DFT results

reaction Rh(C2H4)(Cp)* → Rh(C2H4)* + (Cp)* on Rh(111)
functional: harmonic transition-state theory on r2SCAN+rVV10//rev-vdW-DF2
remark: the same calculation in rev-vdW-DF2 missed its lab check on barriers; an adsorbate's ring lies on the surface, and has nearly left its metal; DFT didn't follow the whole path; the slab's lower magnetic state isn't used
log10 of the forward rate constant in s⁻¹ (200 °C): 11.9
log10 of the forward rate constant in s⁻¹ (300 °C): 12.1
log10 of the forward rate constant in s⁻¹ (400 °C): 12.2

Ti on the Ni site at the Σ11 (113)[1-10] symmetric tilt grain boundary in fluorite NiSi2, 0.72 nm² per solute atom
functional: r2SCAN
remark: not checked against measurements
segregation energy from its most stable form, off the lattice sites beside an empty Ni site, in bulk NiSi2 (negative if bound) (most stable site): -0.95 eV